Computed values

1. FeNiTe (P-3m1), sheet, 2 layers: rVV10 nearest-neighbor distance averaged over all atoms 2.509 angstrom, z_max − z_min of the atomic positions 12.40 angstrom, mean layer spacing 7.779 angstrom
2. tetragonal Mg₄Au₃Ga (110) surface (P4/mmm), 11.6 Å thick film: r2SCAN nearest-neighbor distance averaged over all atoms 2.798 angstrom, slab thickness between the outermost nuclei 9.593 angstrom, minimum nearest-neighbour distance 2.733 angstrom
3. rhombohedral Ca₂Mg₄Zn (0001) surface (R3̄m), 14.8 Å thick film: r2SCAN nearest-neighbor distance averaged over all atoms 2.963 angstrom, slab thickness between the outermost nuclei 13.01 angstrom, minimum nearest-neighbour distance 2.768 angstrom
4. SrPt3Si2 (P63/mmc), (10-10) surface, 7.2 Å film: r2SCAN nearest-neighbor distance averaged over all atoms 2.488 angstrom, slab thickness between the outermost nuclei 5.803 angstrom, minimum nearest-neighbour distance 2.268 angstrom
5. rhombohedral Mg₄Ag₃Sn (112̄0) surface (R3̄m), 7.1 Å thick film: r2SCAN nearest-neighbor distance averaged over all atoms 2.852 angstrom, slab thickness between the outermost nuclei 5.313 angstrom, minimum nearest-neighbour distance 2.774 angstrom
6. orthorhombic LaRuIn₄ (001) surface (Pmma), 22.2 Å thick film: r2SCAN nearest-neighbor distance averaged over all atoms 2.824 angstrom, slab thickness between the outermost nuclei 20.24 angstrom, minimum nearest-neighbour distance 2.612 angstrom
7. PrCu2Sn2 (P4/nmm), (100) surface, 6.6 Å film: PBEsol nearest-neighbor distance averaged over all atoms 2.655 angstrom, slab thickness between the outermost nuclei 5.139 angstrom, minimum nearest-neighbour distance 2.434 angstrom
8. tetragonal NiAu₄Zn₃ (110) surface (P4/mmm), 11.1 Å thick film: r2SCAN nearest-neighbor distance averaged over all atoms 2.652 angstrom, slab thickness between the outermost nuclei 9.186 angstrom, minimum nearest-neighbour distance 2.562 angstrom
9. orthorhombic InAuZrTe₃ (010) surface (Cmcm), 14.9 Å thick film: r2SCAN nearest-neighbor distance averaged over all atoms 2.869 angstrom, slab thickness between the outermost nuclei 14.08 angstrom, minimum nearest-neighbour distance 2.707 angstrom
10. Zr₃Ta₂C₅, slab cut parallel to the (100) plane, approx. thickness: 14 Å, orientation: {211} (parent cubic basis), substitution: Mo for outermost Ta: PBEsol nearest-neighbor distance averaged over all atoms 2.163 angstrom, z_max − z_min of the atomic positions 12.77 angstrom, minimum distance d_min from a substitution site to any atom in the rest of the slab 1.962 angstrom
11. tetragonal Ti₄AuZn (110) surface (P4/mmm), 6.4 Å thick film: r2SCAN nearest-neighbor distance averaged over all atoms 2.695 angstrom, slab thickness between the outermost nuclei 4.610 angstrom, minimum nearest-neighbour distance 2.590 angstrom
12. cubic Mg₂Sc₆N (111) surface (Fm3̄m), 20.9 Å thick film: r2SCAN nearest-neighbor distance averaged over all atoms 2.432 angstrom, slab thickness between the outermost nuclei 18.45 angstrom, minimum nearest-neighbour distance 2.176 angstrom
13. orthorhombic CsCNSe (100) surface (Pnma), 8.1 Å thick film: HSE06 nearest-neighbor distance averaged over all atoms 1.838 angstrom, slab thickness between the outermost nuclei 7.774 angstrom, minimum nearest-neighbour distance 1.173 angstrom
14. trigonal BaCaCu₂Si₂ (112̄0) surface (P3̄m1), 6.1 Å thick film: r2SCAN nearest-neighbor distance averaged over all atoms 2.569 angstrom, slab thickness between the outermost nuclei 4.520 angstrom, minimum nearest-neighbour distance 2.247 angstrom
15. orthorhombic CaMg₅Ga₂ (100) surface (Immm), 10.1 Å thick film: r2SCAN nearest-neighbor distance averaged over all atoms 2.786 angstrom, slab thickness between the outermost nuclei 8.294 angstrom, minimum nearest-neighbour distance 2.707 angstrom
16. InGa2N2As (Imm2), (010) surface, 7.3 Å film: r2SCAN nearest-neighbor distance averaged over all atoms 2.065 angstrom, slab thickness between the outermost nuclei 6.056 angstrom, minimum nearest-neighbour distance 1.909 angstrom
17. VSe2 (P63/mmc), sheet, 1 layer: r2SCAN+D3(BJ) nearest-neighbor distance averaged over all atoms 2.492 angstrom, z_max − z_min of the atomic positions 3.079 angstrom, unit-cell edge length a 3.394 angstrom
18. Al2Te5 (C2/m), sheet, 1 layer: HSE06+D3 nearest-neighbor distance averaged over all atoms 2.653 angstrom, z_max − z_min of the atomic positions 4.056 angstrom, unit-cell edge length a 4.138 angstrom, unit-cell parameter b 16.10 angstrom
19. orthorhombic YPt₂Si (100) surface (Pnma), 10.9 Å thick film: r2SCAN nearest-neighbor distance averaged over all atoms 2.569 angstrom, slab thickness between the outermost nuclei 9.498 angstrom, minimum nearest-neighbour distance 2.413 angstrom
20. CoTeBr (C2/m), sheet, 5 layers: r2SCAN+rVV10 nearest-neighbor distance averaged over all atoms 2.496 angstrom, z_max − z_min of the atomic positions 26.87 angstrom, mean layer spacing 6.022 angstrom
21. SrMg₅In₆, slab cut parallel to the (010) plane, ~7 Å thick ({110} of the parent tetragonal lattice), outermost In replaced by Al: PBEsol nearest-neighbor distance averaged over all atoms 3.055 angstrom, z_max − z_min of the atomic positions 4.831 angstrom, minimum distance d_min from a substitution site to any atom in the rest of the slab 2.900 angstrom
22. Mg2Ir3Sb, (10-10) film, about 8 Å thick (on the ordered crystal's own axes), with Cd for the outermost Mg: PBEsol nearest-neighbor distance averaged over all atoms 2.594 angstrom, z_max − z_min of the atomic positions 6.909 angstrom, minimum distance d_min from a substitution site to any atom in the rest of the slab 2.700 angstrom
23. tetragonal Sr₂FeMoO₆ (strontium ferromolybdate) (I4/m), (100) facet, 8.3 Å thick film: r2SCAN (remark: doubtful) nearest-neighbor distance averaged over all atoms 1.983 angstrom, slab thickness between the outermost nuclei 7.997 angstrom, minimum nearest-neighbour distance 1.775 angstrom
24. monoclinic Ca₂Au₂Al (100) surface (C2/c), 4.9 Å thick film: r2SCAN nearest-neighbor distance averaged over all atoms 2.732 angstrom, slab thickness between the outermost nuclei 3.031 angstrom, minimum nearest-neighbour distance 2.596 angstrom
25. tetragonal Zr₄FeGa (110) surface (P4/mcc), 9.1 Å thick film: r2SCAN nearest-neighbor distance averaged over all atoms 2.660 angstrom, slab thickness between the outermost nuclei 8.360 angstrom, minimum nearest-neighbour distance 2.402 angstrom
26. TiHfCN (P4/mmm), (110) surface, 8.8 Å film: r2SCAN nearest-neighbor distance averaged over all atoms 2.135 angstrom, slab thickness between the outermost nuclei 6.719 angstrom, minimum nearest-neighbour distance 2.026 angstrom
27. TiGe, slab cut parallel to the (001) plane, thickness ≈ 9 Å, Si substituted for the outermost Ti: PBEsol nearest-neighbor distance averaged over all atoms 2.556 angstrom, z_max − z_min of the atomic positions 8.266 angstrom, minimum distance d_min from a substitution site to any atom in the rest of the slab 2.536 angstrom
28. CsNa2Bi (P-3m1), (10-11) surface, 8.9 Å film: HSE06 nearest-neighbor distance averaged over all atoms 3.280 angstrom, slab thickness between the outermost nuclei 9.536 angstrom, minimum nearest-neighbour distance 3.056 angstrom
29. monoclinic VNbO₄ (001) surface (C2/m), 18.7 Å thick film: HSE06 nearest-neighbor distance averaged over all atoms 1.886 angstrom, slab thickness between the outermost nuclei 17.32 angstrom, minimum nearest-neighbour distance 1.778 angstrom
30. orthorhombic MgZr₂N₃ (001) surface (Pnma), 4.8 Å thick film: r2SCAN nearest-neighbor distance averaged over all atoms 2.188 angstrom, slab thickness between the outermost nuclei 3.174 angstrom, minimum nearest-neighbour distance 2.155 angstrom
31. orthorhombic Al₂PAs (100) surface (Pca2₁), 3.4 Å thick film: HSE06 nearest-neighbor distance averaged over all atoms 2.330 angstrom, slab thickness between the outermost nuclei 2.308 angstrom, minimum nearest-neighbour distance 2.293 angstrom
32. rhombohedral Pb₂CdSnTe₄ (112̄0) surface (R3m), 11.2 Å thick film: HSE06 nearest-neighbor distance averaged over all atoms 2.946 angstrom, slab thickness between the outermost nuclei 9.556 angstrom, minimum nearest-neighbour distance 2.756 angstrom